PBE0@PBE run on PbCsI₂Br (Pmmm, #47), initial space group P21/m finished: theoretical VBM–CBM gap = 3.52 eV
HSE06 run on Ti₂LuCsO₆ (Amm2, #38), at a pressure of 6 GPa finished: theoretical VBM–CBM gap = 3.73 eV
r²SCAN+SOC run on ThPt2Ge2 (I4/mmm) finished: theoretical VBM–CBM gap = 0.00 eV
GW (G₀W₀@PBE) run on PbTlBr₃ (Pm-3m, #221) finished: theoretical VBM–CBM gap = 2.26 eV
PBEsol run on Cd3HgTe4 (P-43m), at 8 GPa finished: theoretical VBM–CBM gap = 0.62 eV; vs experimental value: Cd0.75Hg0.25Te (alloy, F-43m): optical gap = 1.15 eV (film, electrodeposited as x = 0.72, annealed at 300 C with Hg loss, optical absorption)
PBEsol+U run on 1T-MnLi₂O₂ finished: theoretical VBM–CBM gap = 2.50 eV
r²SCAN run on ScTlIn₂Br₆ (Fm-3m, #225), at a pressure of 8 GPa finished: theoretical VBM–CBM gap = 1.26 eV
AM05 run on PbSi₅Ge₆ (P3m1, #156), +3% uniaxial deformation along [0001], cell otherwise fixed finished: theoretical VBM–CBM gap = 0.00 eV
PBE run on RuRhCo2 (P4/mmm) finished: theoretical VBM–CBM gap = 0.00 eV
HSEsol run on La₃Si₂F (P-4m2, #115) (remark: doubtful: the step to a band edge, which was taken from another method's bands, may not hold here) finished: theoretical VBM–CBM gap = 0.00 eV
RPBE run on Al₂GaInO₆ (R3, #146), ε_[0001] = +1%, uniaxial finished: theoretical VBM–CBM gap = 2.83 eV
WC run on zinc monosulfide (ZnS) (P6₃mc, #186), initially P63mc, polymorph 1 finished: theoretical VBM–CBM gap = 2.35 eV; vs experimental value: ZnS (phase not stated): band gap = 3.54 eV (bulk)